formula  symmetry  system  theory  remark  result  experimental value
Pt2RuAl4  R3m  -  DFT-r2SCAN  -  volume 15.0 A^3/atom  -
Sr<sub>3</sub>CuPtO<sub>6</sub>  C2/c, No. 15  -  DFT-r2SCAN  -  total magnetic moment per atom 0.09 Bohr magnetons per atom  -
C<sub>10</sub>H<sub>7</sub>I<sub>2</sub>NO<sub>3</sub>S  P-1, No. 2  -  rVV10  -  heat of formation -0.27 eV atom⁻¹  -
Sc2H2FBr3  P3m1  -  rev-vdW-DF2  -  calculated electronic band gap 2.82 eV  -
La<sub>2</sub>Pd<sub>4</sub>Pt<sub>2</sub>Al  C2/m, No. 12  -  PET-OMat-S (machine-learned potential)  -  Hill-averaged shear modulus G<sub>H</sub> 38.92 GPa; VRH Young's modulus 105.1 GPa; VRH Poisson's ratio 0.350; longitudinal wave velocity of the polycrystalline aggregate 3.974 km/s; transverse wave speed c<sub>T</sub> in a polycrystalline solid 1.911 km/s; Debye temperature from elastic wave velocities 238.1 K  -
HfZr<sub>5</sub>C<sub>6</sub>  C2/m, No. 12  +2.25% biaxial strain parallel to (100)  DFT (LDA)  -  electronic density of states near the Fermi level (within about 0.4 eV) 0.167 states/eV per atom  -
NbCu7  Fm-3m  -  DFT-HSE06  doubtful  volume 13.2 A^3/atom  -
CuH2OCl  Pmma  -  DD-PBE0  -  calculated minimum direct band gap 3.622 eV  -
PbCuO2  Cmmm  -  DFT-r2SCAN  -  calculated electronic band gap 0.00 eV  -
BaSr<sub>3</sub>Cd<sub>4</sub>Bi<sub>4</sub>S<sub>2</sub>  Amm2, No. 38  pressure: 1.5 GPa  AM05  doubtful  electronic density of states near the Fermi level (within about 0.4 eV) 0.335 states/eV per atom  -
MgYRh2Si2  P-3m1  -  DFT-r2SCAN  -  volume 16.8 A^3/atom  -
As2Se3  C2/m  at 1.5 GPa  B3LYP  -  calculated electronic band gap 1.42 eV  As2Se3 (amorphous) at ambient pressure: optical gap 1.76 eV (298 K, Tauc gap)
C<sub>6</sub>H<sub>7</sub>N<sub>3</sub>OS  P2<sub>1</sub>/c, No. 14  pressure: 1 GPa  DD-r2SCANH  -  calculated electronic band gap 4.50 eV  -
MnIn<sub>2</sub>S<sub>2</sub>Se<sub>2</sub>  C2, No. 5  up-up-down spin configuration  DFT-PBEsol  -  maximum atom-resolved spin moment 4.140 μB; ΔE vs. the calculation with initially parallel spins -12.75 meV per Mn atom  -
bcc argon  -  -  revPBE0  -  calculated electronic band gap 11.21 eV  Ar (solid): band gap 14.2 eV (direct)
Ru<sub>7</sub>Ir  P4/mmm, No. 123  -  DFT-HSE06  doubtful: it includes the strain energy of another functional's geometry  heat of formation 0.38 eV atom⁻¹  -